Computed values

Task: estimate the r2SCAN result for PdMgF₆ (R3̄, #148).
Answer: rigidity modulus 33 GPa and Young's modulus E 77 GPa

Q: What does r2SCAN give for NbTiBiO₆ (Pna2₁, #33)?
A: The bulk elastic modulus is 137 GPa.

Task: estimate the TASK result for GaY₃O₆ (Cmc2₁, #36).
Answer: computed TASK band gap indirectness (E_dir − Eg) 0.12 eV

Task: estimate the r2SCAN+rVV10 result for AlZn₂AgTe₄ (I4̄2m, #121).
Answer: density 5.52 g/cm³, energy relative to competing phases 5 meV atom⁻¹ and cohesive energy 3.00 eV/atom

Task: estimate the Meep, on r2SCAN result for Au₃NiSc₄ (P4/mmm, #123).
Answer: wire-grid polarisation extinction ratio for 365 nm light 21.9 dB and WGP transmittance at 365 nm 67 %

Q: What does r2SCAN give for SnPd₂Li (Fm3̄m, #225)?
A: The formation energy from the elements is -0.64 eV/atom.

Task: estimate the r2SCAN result for ordered PtSe₀.₂₅S₀.₇₅ (P4̄m2, #115).
Answer: computed energy gap 0.62 eV

Q: What does full matrix elements in PBEsol, on HSE06's bands give for Ga₂Sr₃As₄ (C2/c, #15) (carriers: electrons) (remark: not converged)?
A: The electron mobility calculated with full electron–phonon matrix elements is 120 cm²/Vs.